formula & system & functional & result \\
\hline
the first transition state in the aqueous cleavage of the P-O bond of PO(OH)2-OPO(OH)2 (a cluster model of phosphosilicate glass) by HF2⁻ & 3 further explicit waters, etchant at 1 mol/L, associative path; at this point: P-F forms and H transfer & B3LYP-D4/C-PCM & P-O distance (bond to the leaving group) 1.653 Å; magnitude of the imaginary frequency 181 cm-1; P-F distance (forming bond) 2.073 Å; angle between the forming bond and the bond to the leaving group 169 degrees \\
intermediate in the aqueous cleavage of the P-O bond of PO(OH)2-OSi(OH)3 (a cluster model of phosphosilicate glass) by HF & 3 further explicit waters, etchant at 1 mol/L, associative path; at this point: adduct & B3LYP-D4/C-PCM & P-O distance (bond to the leaving group) 1.648 Å; P-F distance (new bond) 1.703 Å; angle between the new bond and the bond to the leaving group 179 degrees \\
gaseous PO2⁻ & singlet, anion of: phosphorus dioxide & ωB97X-D3(BJ) & P-O distance (center to ligand) 1.500 Å; O-P-O angle 119 degrees \\